{"formula": "GdFeO3-type barium zirconium sulfide", "case": "hydrogen interstitial defect", "xc": "r2SCAN+rVV10 with HSE06 band edges", "(+1/0) charge transition level above the VBM [eV]": 1.81, "(+1/0) charge transition level below the CBM [eV]": 0.00}
{"formula": "Ga(NH3)F3", "sg": "Aem2", "xc": "r2SCAN+rVV10", "rigid-layer exfoliation energy [meV/Å²]": 216.3, "layer-to-layer distance in the crystal [Å]": 4.78, "shortest interlayer contact [Å]": 1.86}
{"formula": "monoclinic iodine trichloride (ICl₃)", "sg": "P2₁/c", "lab value": "ICl3 (P-1): formation enthalpy -88.5 kJ/mol (298 K)", "xc": "r2SCAN+rVV10", "E_form [eV/atom]": -0.4}
{"formula": "rock-salt strontium telluride", "sg": "Fm-3m", "case": "(210)-oriented surface, outermost layer SrTe, subsurface SrTe", "xc": "r2SCAN+rVV10", "surface energy [J m⁻²]": 0.6}